DFT results

With DFT-LDA, we obtain for Al2AsN (P4/mmm) a mixing energy relative to AlN and AlAs in the Fm-3m structure of 838.9 meV/atom.